dhcp aluminum(10-10) surface, 12.4 Å thick film; LDA; surface energy per unit area 1.07 J/m2 [lab value: Al (fcc, Fm-3m): mean surface energy = 1.14 J/m²]
orthorhombic barium monosilicide (BaSi) (space group Cmcm), (001) facet, 10.2 Å thick film; PET-OMat-S (machine-learned potential); surface energy per unit area 0.48 J/m2
trigonal Sn6CuAu5(10-10) surface (space group P-3m1), 3.8 Å thick film; MACE-MPA-0 (machine-learned potential); surface energy per unit area 0.42 J/m2
hexagonal AlNb(11-20) surface (space group P-6m2), 7.3 Å thick film; PET-OMat-S (machine-learned potential); surface energy per unit area 1.71 J/m2